First-principles data

| crystal | symmetry | system | theory | wave-like tunneling fraction of κ_L at 300 K from the Boltzmann transport equation with a machine learning potential [%] | 4-phonon scattering normalised by total scattering for heat-transporting modes at 300 K (phonon Boltzmann equation, MLFF) [%] | thermal-conductivity-weighted median phonon mean free path at 300 K from the BTE with a machine-learning interatomic potential [nm] | BTE-calculated a-axis lattice thermal conductivity κ_L at T = 300 K using a machine learning potential (MLP) [W/m-K] | lattice thermal conductivity along the b axis at 300 K from the Boltzmann transport equation with a machine-learning potential [W/m-K] | phonon thermal conductivity along the c axis at 300 K from the BTE with an ML potential [W/m-K] |
|---|---|---|---|---|---|---|---|---|---|
| copper magnesium tin telluride (Cu2MgSnTe4) | I-42m, No. 121 | temperature: 300 | Boltzmann equation in PET-MAD, on a structure that the potential relaxed and DFT didn't | 0.88 | 18.1 | 115.2 | 7.46 | 7.46 | 6.20 |